Computed values

surface-hydroxylated m-ZrO2(-111) (4.5 OH_br/nm²), surface Zr atom (bonded to 6 O, and to O of the adsorbate; 1.6 Å below the adsorbate-free surface's top heavy atom) beside intact adsorbed W(CO)6, coverage 0.75 per nm² | r2SCAN ΔSCF on r2SCAN+rVV10 geometries (remark: its lab check passed, but had no case like this; less sure for a transition metal in a compound) | Zr 3d5/2 BE shift from the substrate signal: -0.21 eV | Zr 3d5/2 BE shift from the substrate line (initial-state part only): -0.28 eV | ΔBE_final(Zr 3d5/2) vs. substrate peak: 0.07 eV